DFT results

Crystal  Space group  Case  Method  Remark  Result
ZrTiCN  #160  -  r2SCAN+SOC  -  near-Fermi-level density of states (DOS, window half-width ≈ 0.2 eV) 0.296 states/eV per atom; average Fermi velocity 6.771 10⁵ m/s
Ta2Cr2C3  #12  -  HSE06  -  near-Fermi-level density of states (DOS, window half-width ≈ 0.2 eV) 0.255 states/eV per atom
Co3Fe2Mn  #123  -2.4% (110) biaxial strain  HSE06  -  near-Fermi-level density of states (DOS, window half-width ≈ 0.2 eV) 0.186 states/eV per atom; spin polarization P close to the Fermi level -0.66 %; highest spin moment of any atom 3.595 Bohr magnetons; strain energy Es 16.58 meV/atom; mean in-plane stress σ∥ (positive = tensile) -9.651 GPa
W3NbTa2  #65  -  GGA-PBEsol  -  near-Fermi-level density of states (DOS, window half-width ≈ 0.2 eV) 0.716 states/eV per atom; Voigt–Reuss–Hill shear modulus 86.03 GPa; VRH Young's modulus 232.3 GPa; directionally averaged bare plasma frequency 7.710 eV; ρ × λ (directional average) 6.697 10⁻¹⁶ Ω m²; Poisson's ratio νH in the Hill approximation 0.350
FeV2  #164  -  r²SCAN  -  near-Fermi-level density of states (DOS, window half-width ≈ 0.2 eV) 0.449 states/eV per atom
Hf3TiN4  I4/mmm  -  vdW-DF-cx  -  near-Fermi-level density of states (DOS, window half-width ≈ 0.2 eV) 0.355 states/eV per atom
Al2BaSr  #38  -  mBEEF  -  near-Fermi-level density of states (DOS, window half-width ≈ 0.2 eV) 0.960 states/eV per atom; average Fermi velocity 2.561 10⁵ m/s
PdRhHf4  #123  -  LDA  -  near-Fermi-level density of states (DOS, window half-width ≈ 0.2 eV) 0.690 states/eV per atom
GaNi6Ta  #187  -  HISS  -  near-Fermi-level density of states (DOS, window half-width ≈ 0.2 eV) 0.287 states/eV per atom
ZrVAl2  I4/mmm  on the lattice of TiVAl2  MS2  -  near-Fermi-level density of states (DOS, window half-width ≈ 0.2 eV) 0.526 states/eV per atom; average Fermi velocity 4.454 10⁵ m/s
AgCu  #227  -  LDA  doubtful  near-Fermi-level density of states (DOS, window half-width ≈ 0.2 eV) 0.297 states/eV per atom
NiRhSb  #129  -  LDA (VWN)  -  near-Fermi-level density of states (DOS, window half-width ≈ 0.2 eV) 0.171 states/eV per atom